Simulation summary

compound, symmetry, system, functional, remark, result
ordered FeS0.5Se0.5, P21/m, "two-dimensional (2D) nanosheet, 3L", rVV10, doubtful, cleavage energy Ecl 0.49 J/m^2
CsKHI, P4mm, "point defect Te_I, 1 out of 8", DFT-LDA, -, length of lattice vector a 4.556 angstrom; lattice parameter c 7.469 angstrom; mean dopant-site bond length (CN = 6) 3.397 angstrom; ΔV_atom/V_atom -0.156 %